DFT results

[DFT (r2SCAN)] Ir₄Mg₂Sc₂B [No. 139]: magnitude of the Mg quadrupole coupling constant = 0.468 MHz, position of the highest-frequency peak in the magnesium NQR spectrum = 0.140 MHz, principal component of the electric field gradient at the boron site = 2.14 ×10²¹ V/m², boron electric field gradient (EFG) asymmetry parameter = 0.00, magnitude of the B quadrupole coupling constant = 2.10 MHz, position of the highest-frequency peak in the boron NQR spectrum = 1.05 MHz
[r2SCAN+rVV10] C₁₃H₁₄BrNO [No. 2]: magnitude of the N quadrupole coupling constant = 2.73 MHz, position of the highest-frequency peak in the nitrogen NQR spectrum = 2.46 MHz, principal component of the electric field gradient at the bromine site = 72.0 ×10²¹ V/m², bromine electric field gradient (EFG) asymmetry parameter = 0.09, magnitude of the Br quadrupole coupling constant = 537 MHz, position of the highest-frequency peak in the bromine NQR spectrum = 269 MHz
[DFT (r2SCAN)] CaIr2AlSi [P4/nmm]: magnitude of the Al quadrupole coupling constant = 0.646 MHz, position of the highest-frequency peak in the aluminum NQR spectrum = 0.194 MHz, principal component of the electric field gradient at the silicon site = -2.08 ×10²¹ V/m², silicon electric field gradient (EFG) asymmetry parameter = 0.00
[DFT (r2SCAN)] PdHfSb [No. 62]: magnitude of the Pd quadrupole coupling constant = 38.8 MHz, position of the highest-frequency peak in the palladium NQR spectrum = 11.5 MHz, principal component of the electric field gradient at the antimony site = 10.9 ×10²¹ V/m², antimony electric field gradient (EFG) asymmetry parameter = 0.81, magnitude of the Sb quadrupole coupling constant = 143 MHz, position of the highest-frequency peak in the antimony NQR spectrum = 39.0 MHz
[DFT (r2SCAN)] InScZnF₆ [No. 149]: magnitude of the Sc quadrupole coupling constant = 6.57 MHz, position of the highest-frequency peak in the scandium NQR spectrum = 1.41 MHz, principal component of the electric field gradient at the indium site = -1.68 ×10²¹ V/m², indium electric field gradient (EFG) asymmetry parameter = 0.00, magnitude of the In quadrupole coupling constant = 31.3 MHz, position of the highest-frequency peak in the indium NQR spectrum = 5.22 MHz
[DFT (r2SCAN)] CaGa2Si2 [P-3m1]: magnitude of the Ga quadrupole coupling constant = 20.4 MHz, position of the highest-frequency peak in the gallium NQR spectrum = 10.2 MHz, principal component of the electric field gradient at the silicon site = -0.59 ×10²¹ V/m², silicon electric field gradient (EFG) asymmetry parameter = 0.00
[r2SCAN+rVV10] SiPBr [No. 31]: magnitude of the Br quadrupole coupling constant = 356 MHz, position of the highest-frequency peak in the bromine NQR spectrum = 178 MHz
[r2SCAN+U] Li2Ti2(PO4)3 [Pbcn]: magnitude of the Ti quadrupole coupling constant = 32.4 MHz, position of the highest-frequency peak in the titanium NQR spectrum = 6.90 MHz